{"compound": "monoclinic HfO2", "space_group": "P21/c", "system": "S on O's site next to Si on Hf's site, charge +1, spin 1/2, on the O site with 4 Hf at a mean 2.20 Å, about C1 symmetry, nucleus: O with 3 Hf at 2.12 to 2.19 Å and 1 S at 2.35 Å, 2.35 Å from the atom with the most spin", "method": "r²SCAN on HSE06 geometries", "remark": "this charge is never the stable one", "quadrupole coupling eQVzz/h of ¹⁷O [MHz]": -4.94, "net spin on the atom (in its Voronoi cell) [electrons]": 0.347}
{"compound": "monoclinic ZrO2", "space_group": "P21/c", "system": "Sc on Zr's site next to interstitial H, charge +1, spin 1/2, about C1 symmetry, nucleus: O with 3 Zr at 2.02 to 2.24 Å, 2.77 Å from the atom with the most spin", "method": "r²SCAN on HSE06 geometries", "remark": "a lower, rearranged state exists", "quadrupole coupling eQVzz/h of ¹⁷O [MHz]": -0.98, "net spin on the atom (in its Voronoi cell) [electrons]": 0.064}
{"compound": "α-aluminum oxide", "system": "Mg_Al–Mg_Al, charge +1, spin 3/2, about C1 symmetry, nucleus: O with 3 Al at 1.86 to 2.19 Å and 1 Mg at 1.97 Å, 2.95 Å from the atom with the most spin", "method": "r²SCAN on HSE06 geometries", "remark": "the ground state is unsure", "quadrupole coupling eQVzz/h of ¹⁷O [MHz]": -9.23, "net spin on the atom (in its Voronoi cell) [electrons]": 0.536}